HSE06 + SOC predicts that n-type carriers in AlSiS (R3̄m) has a Seebeck coefficient at 600 K (doping 1e+18 per cm³) of -630 μV/K, a Seebeck coefficient at 600 K (doping 1e+19 per cm³) of -432 μV/K, a Seebeck coefficient at 600 K (doping 1e+20 per cm³) of -238 μV/K and a Seebeck coefficient at 600 K (doping 1e+21 per cm³) of -76 μV/K. HSE06 + SOC predicts that n-type carriers in BiRuSe (P2₁/c) has a Seebeck coefficient at 600 K (doping 1e+18 per cm³) of -600 μV/K, a Seebeck coefficient at 600 K (doping 1e+19 per cm³) of -406 μV/K, a Seebeck coefficient at 600 K (doping 1e+20 per cm³) of -218 μV/K and a Seebeck coefficient at 600 K (doping 1e+21 per cm³) of -89 μV/K. r²SCAN + SOC predicts that n-type carriers in biphosphammite (NH₆PO₄) has a Seebeck coefficient at 600 K (doping 1e+18 per cm³) of -498 μV/K, a Seebeck coefficient at 600 K (doping 1e+19 per cm³) of -303 μV/K and a Seebeck coefficient at 600 K (doping 1e+20 per cm³) of -127 μV/K. HSE06 + SOC predicts that free holes in NaYMgWO₆ (P2₁) (remark: The holes are so heavy that they may hop rather than move in bands, which the calculation assumes) has a Seebeck coefficient at 600 K (doping 1e+18 per cm³) of 815 μV/K, a Seebeck coefficient at 600 K (doping 1e+19 per cm³) of 616 μV/K, a Seebeck coefficient at 600 K (doping 1e+20 per cm³) of 418 μV/K and a Seebeck coefficient at 600 K (doping 1e+21 per cm³) of 224 μV/K. r²SCAN + SOC gives free holes in ZrNbO₄F (P222₁) a Seebeck coefficient at 600 K (doping 1e+18 per cm³) of 749 μV/K, a Seebeck coefficient at 600 K (doping 1e+19 per cm³) of 551 μV/K, a Seebeck coefficient at 600 K (doping 1e+20 per cm³) of 355 μV/K and a Seebeck coefficient at 600 K (doping 1e+21 per cm³) of 175 μV/K. r²SCAN + SOC predicts that free holes in BaZnV₂O₇ (P2₁/c) (remark: The holes are so heavy that they may hop rather than move in bands, which the calculation assumes) has a Seebeck coefficient at 600 K (doping 1e+18 per cm³) of 752 μV/K, a Seebeck coefficient at 600 K (doping 1e+19 per cm³) of 554 μV/K, a Seebeck coefficient at 600 K (doping 1e+20 per cm³) of 356 μV/K and a Seebeck coefficient at 600 K (doping 1e+21 per cm³) of 158 μV/K. HSE06 + SOC gives holes in Bi2ScAlO6 (P21/c) a Seebeck coefficient at 600 K (doping 1e+18 per cm³) of 692 μV/K, a Seebeck coefficient at 600 K (doping 1e+19 per cm³) of 494 μV/K, a Seebeck coefficient at 600 K (doping 1e+20 per cm³) of 299 μV/K and a Seebeck coefficient at 600 K (doping 1e+21 per cm³) of 127 μV/K. r²SCAN + SOC predicts that holes in CaTi2O5 (Pmmn) has a Seebeck coefficient at 600 K (doping 1e+18 per cm³) of 823 μV/K, a Seebeck coefficient at 600 K (doping 1e+19 per cm³) of 625 μV/K, a Seebeck coefficient at 600 K (doping 1e+20 per cm³) of 427 μV/K and a Seebeck coefficient at 600 K (doping 1e+21 per cm³) of 235 μV/K. r²SCAN + SOC gives n-type carriers in K₄PdP₂S₈ (P1̄) a Seebeck coefficient at 600 K (doping 1e+18 per cm³) of -696 μV/K, a Seebeck coefficient at 600 K (doping 1e+19 per cm³) of -498 μV/K, a Seebeck coefficient at 600 K (doping 1e+20 per cm³) of -299 μV/K and a Seebeck coefficient at 600 K (doping 1e+21 per cm³) of -94 μV/K. HSE06 predicts that n-type carriers in DyCuOSe (P4/nmm) has a Seebeck coefficient at 600 K (doping 1e+18 per cm³) of -413 μV/K, a Seebeck coefficient at 600 K (doping 1e+19 per cm³) of -223 μV/K and a Seebeck coefficient at 600 K (doping 1e+20 per cm³) of -81 μV/K. HSE06 + SOC predicts that n-type carriers in Rb₂HgO₂ (I4/mmm) has a Seebeck coefficient at 600 K (doping 1e+18 per cm³) of -708 μV/K, a Seebeck coefficient at 600 K (doping 1e+19 per cm³) of -509 μV/K, a Seebeck coefficient at 600 K (doping 1e+20 per cm³) of -312 μV/K and a Seebeck coefficient at 600 K (doping 1e+21 per cm³) of -127 μV/K. r²SCAN + SOC predicts that free holes in YbCuSb (P6₃/mmc) (remark: The undoped crystal's own electrons and holes change the coefficient by 10 μV/K or more up to 10²¹ per cm³ at 300 K, up to 10²¹ at 600 K and up to 10²¹ at 900 K, and the second set's often at heavier doping and lower temperature too. Those values, of which some even have their sign reversed, hang on the overlap, and on giving electrons and holes the same relaxation time. r2SCAN can close a real gap) has a Seebeck coefficient at 600 K (doping 1e+18 per cm³) of -71 μV/K, a Seebeck coefficient at 600 K (doping 1e+19 per cm³) of -71 μV/K, a Seebeck coefficient at 600 K (doping 1e+20 per cm³) of -71 μV/K and a Seebeck coefficient at 600 K (doping 1e+21 per cm³) of -76 μV/K. HSE06 + SOC gives free holes in AgGa(SeO₄)₂ (C2/m) (remark: The holes are so heavy that they may hop rather than move in bands, which the calculation assumes) a Seebeck coefficient at 600 K (doping 1e+18 per cm³) of 800 μV/K, a Seebeck coefficient at 600 K (doping 1e+19 per cm³) of 601 μV/K, a Seebeck coefficient at 600 K (doping 1e+20 per cm³) of 402 μV/K and a Seebeck coefficient at 600 K (doping 1e+21 per cm³) of 201 μV/K. r²SCAN + SOC gives free holes in FePSe (P2₁/c) (remark: The undoped crystal's own electrons and holes change the coefficient by 10 μV/K or more up to 10¹⁸ per cm³ at 300 K, up to 10²⁰ at 600 K and up to 10²⁰ at 900 K, and the second set's often at heavier doping and lower temperature too. Those values, of which some even have their sign reversed, hang on the gap, and on giving electrons and holes the same relaxation time. r2SCAN usually makes a gap too narrow. HSE06 gives these bands a gap of 0.94 eV) a Seebeck coefficient at 600 K (doping 1e+18 per cm³) of 41 μV/K, a Seebeck coefficient at 600 K (doping 1e+19 per cm³) of 152 μV/K, a Seebeck coefficient at 600 K (doping 1e+20 per cm³) of 266 μV/K and a Seebeck coefficient at 600 K (doping 1e+21 per cm³) of 138 μV/K. r²SCAN + SOC predicts that free holes in Li₃NbO₄ (Pmn2₁) (remark: The holes are so heavy that they may hop rather than move in bands, which the calculation assumes) has a Seebeck coefficient at 600 K (doping 1e+18 per cm³) of 888 μV/K, a Seebeck coefficient at 600 K (doping 1e+19 per cm³) of 690 μV/K, a Seebeck coefficient at 600 K (doping 1e+20 per cm³) of 492 μV/K and a Seebeck coefficient at 600 K (doping 1e+21 per cm³) of 297 μV/K. HSE06 + SOC gives free holes in monoclinic CoSb₂ a Seebeck coefficient at 600 K (doping 1e+18 per cm³) of 6 μV/K, a Seebeck coefficient at 600 K (doping 1e+19 per cm³) of 7 μV/K, a Seebeck coefficient at 600 K (doping 1e+20 per cm³) of 18 μV/K and a Seebeck coefficient at 600 K (doping 1e+21 per cm³) of 44 μV/K.